DFT results

Q: What does DFT-PBEsol give for a V_{Sb}[0] center in ZnRhSb in F-43m (24-atom supercell)?
A: The density of states within about 0.4 eV of the Fermi energy is 0.529 states/eV per atom.

Q: What does AM05 give for a N_{C} center (next to 5 Al) in Zr2Al4C5 in R-3m (sublattice concentration 1/15)?
A: The density of states within about 0.4 eV of the Fermi energy is 0.115 states/eV per atom.

Q: What does DFT-r2SCAN give for a Ni_{Fe} center (site 2 of 2) in Pt3CoFe2 in P4/mmm (with 12.5% nickel)?
A: The density of states within about 0.4 eV of the Fermi energy is 0.675 states/eV per atom, the spin polarization near E_F is -56.46 %, the total spin moment per cell is 36.09 μ_B and the max. atomic spin moment m_s is 3.460 μ_B.

Q: What does r²SCAN+SOC give for SnBa3N in Pm-3m?
A: The density of states within about 0.4 eV of the Fermi energy is 1.120 states/eV per atom.

Q: What does DFT-r2SCAN give for a Pb_{Ga} center in GaZn2Sc in P4/mmm (sublattice concentration 1/8)?
A: The density of states within about 0.4 eV of the Fermi energy is 0.478 states/eV per atom.

Q: What does r²SCAN+D3(BJ) give for a neutral Si interstitial in U4Re7Si6 in Im-3m (34-atom cell)?
A: The density of states within about 0.4 eV of the Fermi energy is 0.792 states/eV per atom.

Q: What does DFT-HSE06 give for Sr substituting for Ca in CaAg2Sn in Pmmn (1 in 8) (remark: doubtful: it relaxed to a cell whose proportions differ from the given one's by over 8%)?
A: The density of states within about 0.4 eV of the Fermi energy is 0.210 states/eV per atom.

Q: What does DFT (LDA) give for WTaGe in P31m?
A: The density of states within about 0.4 eV of the Fermi energy is 0.421 states/eV per atom.

Task: estimate the DFT-HSE06 result for a V_{W}[0] center in WTi2Si2 in P4/mbm (30-atom supercell).
Answer: density of states within about 0.4 eV of the Fermi energy 0.352 states/eV per atom

Task: estimate the r²SCAN+SOC result for an As_{i}[0] center in Ga4N2PAs in Cm (32-atom supercell).
Answer: density of states within about 0.4 eV of the Fermi energy 0.154 states/eV per atom

Q: What does BEEF-vdW give for a Cu_{i}[0] center in SnCuBaSb in P21/m (32-atom supercell)?
A: The density of states within about 0.4 eV of the Fermi energy is 0.404 states/eV per atom.

Q: What does DFT-HSE06 give for La substituting for Ca (8-fold site) in Ca3RhZn3 in P-1 (1 in 12)?
A: The density of states within about 0.4 eV of the Fermi energy is 0.495 states/eV per atom.